Within r2SCAN+rVV10, Mn2NI in Pna21, #33 is found to have a largest atomic moment of 3.66 μB, a magnetisation of 0.00 T and a lead of parallel spins over the best other order of -255 meV per magnetic atom. Within r2SCAN+U, RbFeF4 in I-42m, #121 (remark: the magnetic order is undecided) is found to have a largest atomic moment of 3.86 μB, a magnetisation of 0.48 T and a lead of parallel spins over the best other order of 0.0 meV per magnetic atom. Within r2SCAN meta-GGA, CsNbCl3 in P63/mmc, #194 is found to have a largest atomic moment of 1.55 μB and a magnetisation of 0.00 T. LiSc2NbC2 in P63/mmc was studied in r2SCAN meta-GGA, where its largest atomic moment equals 0.11 μB, its magnetisation equals 0.10 T, its size of the spin polarisation at Fermi level equals 26 % and its lead of parallel spins over the best other order equals 8 meV per magnetic atom. Within r2SCAN meta-GGA, Li4Eu3Sb4 in Immm, #71 is found to have a largest atomic moment of 6.87 μB, a magnetisation of 0.89 T, a size of the spin polarisation at Fermi level of 82 % and a lead of parallel spins over the best other order of 5 meV per magnetic atom. BeFeO4 in I-4, #82 was studied in DFT (PBE), where its largest atomic moment equals 1.17 μB, its magnetisation equals 0.00 T and its lead of parallel spins over the best other order equals -14 meV per magnetic atom. Ra2MnO4 in Fmm2, #42 was studied in HSE06 hybrid DFT, where its largest atomic moment equals 2.54 μB, its magnetisation equals 0.31 T and its lead of parallel spins over the best other order equals 3 meV per magnetic atom. NaCrN2 in I-42d, #122 was studied in r2SCAN+rVV10, where its largest atomic moment equals 0.99 μB, its magnetisation equals 0.22 T, its size of the spin polarisation at Fermi level equals 100 % and its lead of parallel spins over the best other order equals 70 meV per magnetic atom. Within r2SCAN+U, Sr2NiCoO5 in Ima2, #46 (remark: the magnetic order is undecided) is found to have a largest atomic moment of 2.77 μB, a magnetisation of 0.10 T, a size of the spin polarisation at Fermi level of 100 % and a lead of parallel spins over the best other order of -35 meV per magnetic atom. LaFeBr in P-3m1, #164 was studied in r2SCAN+rVV10 (remark: the magnetic order is undecided), where its largest atomic moment equals 2.45 μB, its magnetisation equals 0.22 T, its size of the spin polarisation at Fermi level equals 52 % and its lead of parallel spins over the best other order equals 0.0 meV per magnetic atom. Within r2SCAN+U, Li3Mn2Ga3O8 in Pm, #6 is found to have a largest atomic moment of 3.97 μB, a magnetisation of 0.00 T and a lead of parallel spins over the best other order of -122 meV per magnetic atom. Within r2SCAN meta-GGA, MoFeNi6 in P-6m2, #187 is found to have a largest atomic moment of 3.34 μB, a magnetisation of 0.79 T, a size of the spin polarisation at Fermi level of 8 % and a lead of parallel spins over the best other order of 17 meV per magnetic atom.